Simulation summary

Task: estimate the rev-vdW-DF2 result for the CCHCHO/Ir(111) adsorption system.
Answer: shortest C–Ir bond length between adsorbate and surface 1.97 Å, shortest O–Ir bond length between adsorbate and surface 2.10 Å, intra-adsorbate C–C bond length 1.44 Å, r_max(C–H), adsorbate-internal bonds 1.10 Å and intramolecular C–O bond length of the adsorbed species 1.26 Å